We ran rev-vdW-DF2 on SiH(NMe2)3 adsorbed on bare W(110) (intact molecule, surface coverage 0.88 nm^-2) (remark: at best metastable, as a reacted form is lower in r2SCAN+rVV10) and found that its shortest bond from adsorbate N to surface W is 2.28 Å.